{"compound": "Fe1 Ni4 Pd2 Pt1", "space_group": "No. 6", "method": "r²SCAN", "DOS within ~0.4 eV of EF [states/eV per atom]": 0.875, "degree of spin polarisation around EF [%]": -64.45, "max. atomic spin moment ms [μ_B]": 3.375, "E − E(Pmmm ordering) [meV/atom]": 2.077}
{"compound": "Ba2 Fe1 Ir1 O6", "space_group": "No. 164", "method": "r²SCAN", "max. atomic spin moment ms [μ_B]": 3.980}
{"compound": "Cs2H2SSe", "space_group": "P-1", "method": "revPBE0", "calculated Eg [eV]": 4.82}
{"compound": "Hf1 S6 Se2 Zr3", "space_group": "No. 156", "method": "r2SCAN0", "calculated Eg^dir [eV]": 2.417, "median photon energy of the optical transitions [eV]": 6.403}
{"compound": "Cu1 F6 Ta1", "space_group": "No. 132", "method": "GGA-PBEsol", "modulus of rigidity (Hill average) [GPa]": 7.86, "Hill-averaged Young's modulus [GPa]": 22.39, "C11 [GPa]": 82.24, "C12 [GPa]": 38.17, "C13 [GPa]": 35.83}
{"compound": "Mn2 O6 Ti1 Zn1", "space_group": "No. 146", "system": "+1.5% isotropic strain within the (0001) plane", "method": "r²SCAN", "net magnetization [μB per atom]": 0.20}
{"compound": "C1 Hf4 N1 Zr4", "space_group": "No. 12", "method": "GGA-PBEsol", "DOS within ~0.2 eV of EF [states/eV per atom]": 0.816}
{"compound": "AgSn2Sb3", "space_group": "Cm", "method": "GGA-PBEsol", "mass density [g/cm^3]": 5.885, "mean NN distance [Å]": 2.739, "lattice parameter a [Å]": 7.932, "b [Å]": 13.74, "c [Å]": 7.823, "β angle of the conventional unit cell [deg]": 109.8}